{"compound": "freestanding Hf0.5Zr0.5O2 membrane with (112) faces and 8 cation layers, derived from the tetragonal P42/nmc polymorph", "system": "cations ordered in alternating Hf and Zr planes, 3 H2O added to each face of the 37 Å² surface cell, Miller indices for a 3.6 × 3.6 × 5.2 Å cell", "method": "LDA on r2SCAN+rVV10 geometries", "remark": "not checked against measurements; it may have no barrier to the lower form; some molecules are loosely bound and turn easily; sensitive to the arrangement of H; only metastable", "absolute difference in E_vac between the top and bottom surfaces [eV]": 0.01}
{"compound": "unsupported (10-10) slab of corundum-type α-Al2O3 (space group R-3c) containing 12 cation layers", "system": "6 adsorbed HF per face per 62 Å² surface unit cell, indices based on a 4.8 × 4.8 × 13.0 Å unit cell", "method": "r2SCAN+rVV10", "remark": "not checked against measurements; sensitive to the arrangement of H", "absolute difference in E_vac between the top and bottom surfaces [eV]": 0.00}
{"compound": "freestanding (001)-oriented monoclinic HfO2 (P21/c) thin film with a thickness of 8 cation layers", "system": "with 2 adsorbed H2O per face in a 26 Å² surface unit cell", "method": "r2SCAN+rVV10", "remark": "not checked against measurements; sensitive to the arrangement of H", "absolute difference in E_vac between the top and bottom surfaces [eV]": 0.00, "IP − IP_bare (each from the bulk valence band edge and averaged over both faces) [eV]": -1.46}
{"compound": "free-standing (100) slab of polar orthorhombic (Pca21) ZrO2 with 6 cation layers", "system": "bulk P along [001], NH-substituted surfaces (2 O replaced per 26 Å² on each)", "method": "r2SCAN on r2SCAN+rVV10 geometries", "remark": "not checked against measurements; sensitive to the arrangement of H", "absolute difference in E_vac between the top and bottom surfaces [eV]": 0.00}
{"compound": "isolated slab of 6 cation layers cleaved from bulk rutile TiO2 (P42/mnm) along the (101) plane", "system": "2×1 surface unit cell, area 50 Å², H2O adsorbed on both sides, 3 on each", "method": "LDA on r2SCAN+rVV10 geometries", "remark": "not checked against measurements; sensitive to the arrangement of H", "absolute difference in E_vac between the top and bottom surfaces [eV]": 0.07}
{"compound": "free-standing wz-ZnO(10-10) (bulk space group P6_3mc, thickness of 6 cation layers)", "system": "2×1 surface unit cell, area 34 Å², HCl adsorbed on both sides, 2 on each", "method": "r2SCAN on r2SCAN+rVV10 geometries", "remark": "not checked against measurements; sensitive to the arrangement of H", "absolute difference in E_vac between the top and bottom surfaces [eV]": 0.00}
{"compound": "C2/m β-Ga2O3 as a free-standing (010) film of 10 cation layers", "system": "2 adsorbed H2O per face per 69 Å² surface unit cell, indices based on a 12.2 × 3.0 × 5.8 Å unit cell", "method": "LDA on r2SCAN+rVV10 geometries", "remark": "not checked against measurements; sensitive to the arrangement of H", "absolute difference in E_vac between the top and bottom surfaces [eV]": 0.00}